compound & symmetry & case & method & unit-cell edge length a [Å] & lattice parameter c [Å] & theoretical density [g/cc] & mean NN distance [Å] & minimum distance from In to its nearest neighbors [Å] & longest In bond length in the first coordination shell [Å] \\
\hline
InGaAs2 & P3m1 & -0.75% biaxial strain in the (11-20) plane & r2SCAN meta-GGA & 4.133 & 6.812 & 5.476 & 2.494 & 2.582 & 2.633 \\